Q: What does PBEsol give for AlGa3PAs3 (P3m1, #156) (-1% biaxial strain in the (0001) plane) (remark: without LO-TO splitting)?
A: The highest zone-center phonon frequency is 380 cm⁻¹.

Task: estimate the r2SCAN result for Mg3Cd2O5 (R-3m) (remark: without LO-TO splitting).
Answer: highest zone-center phonon frequency 622 cm⁻¹

Q: What does r2SCAN give for WInO4 (Cmmm) (+2% biaxial strain in the (001) plane) (remark: without LO-TO splitting)?
A: The highest zone-center phonon frequency is 773 cm⁻¹.

Task: estimate the LDA result for AlCoSi (P21/m, #11) (at 6 GPa) (remark: without LO-TO splitting).
Answer: highest zone-center phonon frequency 491 cm⁻¹